Simulation summary

Compound; Space group; Method; Shortest O–H distance [Å]; Shortest Cr–O distance [Å]; Shortest Ca–O distance [Å]; Shortest K–O distance [Å]
triclinic K2CaCr2O8·2H2O; No. 2; r2SCAN; 0.98; 1.61; 2.32; 2.76